A substitutional Ce impurity at the Sc site in scandium aluminum nitride (ScAl₇N₈) (Cm) (atomically ordered alloy) was studied in r²SCAN with HSE06 band edges (remark: less sure for a partly filled d or f shell; the host's gap may be too narrow; not checked against measurements), where its (+/0) charge transition level above the VBM equals 3.22 eV and its (+/0) charge transition level below the CBM equals 2.13 eV.

Within HSE06, C on O's site next to W on Hf's site in monoclinic HfO2 (P21/c) (charge +1, spin 1/2, on the O site with 4 Hf at a mean 2.20 Å, about C1 symmetry, nucleus: Hf with 6 O at 2.02 to 2.29 Å and 1 C at 2.33 Å, 2.33 Å from the atom with the most spin) (remark: hardly checked against measurements for such a metal; this charge is never the stable one; the isotropic part lacks core polarization) is found to have a ¹⁷⁷Hf HFC principal value Aii (lowest in magnitude) of 16.8 MHz, a ¹⁷⁷Hf A-tensor eigenvalue of intermediate magnitude of 18.4 MHz and a ¹⁷⁷Hf A-tensor eigenvalue of largest magnitude of 28.0 MHz.

decomposition of adsorbed CHC to adsorbed CH and adsorbed atomic carbon on the Ir(100) surface was studied in RPBE//rev-vdW-DF2 (remark: not checked against measurements), where its reaction energy E_rxn, non-interacting separate adsorbates equals -0.56 eV.

Within GGA-PBEsol, the polar Pca2₁ phase of Hf₀.₅Zr₀.₅O₂ with 3.12 cat.% Ba and 3.12 cat.% W (cell relaxed to zero stress, single Hf₁₅Zr₁₅BaWO₆₄ SQS, all units switched together through Pbcm, oxygen penetrating the cation planes) (remark: the same calculation in r2SCAN+rVV10 missed its lab check; real films switch at far lower fields) is found to have a theoretical intrinsic coercivity from the steepest slope of the polarization-reversal path, forward of 15.6 MV/cm and an intrinsic Ec from the steepest slope of the path (backward) of 18.1 MV/cm.

Within r²SCAN on HSE06 geometries, the F-Ga pair (F_O–Ga_Zr) in monoclinic zirconia (P2₁/c) (charge -1, spin 1/2, on the O site with 3 Zr at a mean 2.09 Å, about C1 symmetry, nucleus: O with 3 Zr at 2.08 to 2.18 Å, 2.48 Å from the atom with the most spin) (remark: this charge is never the stable one; in a test radical the isotropic part was over 25% off the all-electron value) is found to have an isotropic part of the ¹⁷O hyperfine tensor of -38.2 MHz and an anisotropic ¹⁷O hyperfine coupling constant b (A∥ = a + 2b) of -2.98 MHz.

Interstitial Li in NbB2 (P6/mmm) was studied in r²SCAN (remark: not checked against measurements; the ideal crystal is unstable in this method; it pushes an atom of B off its site), where its dissolution energy of Li, referenced to bulk Li equals 6.21 eV.

interstitial C at the Σ9 (221)[1-10] symmetric tilt grain boundary in fluorite CoSi2 (one solute per 1.27 nm² of boundary area) was studied in RPBE (remark: not checked against measurements; it's nearly two separate defects in one place; on the faces it's nearly two separate defects), where its effect of solute on work of separation, per solute atom, Rice-Wang (positive = cohesion-enhancing, negative = embrittling), ground-state solute site on either fracture surface equals -1.05 eV.

Within TASK on r²SCAN geometries, Ca-doped InAs (F-43m, 2.8×10²⁰ cm⁻³, 1.56% of In sites substituted) (regular array of uncharged dopant atoms, r2SCAN+rVV10-optimized cell of the undoped host, spin-orbit effects omitted) (remark: not checked against measurements) is found to have a theoretical band gap Eg of the undoped host of 0.655 eV.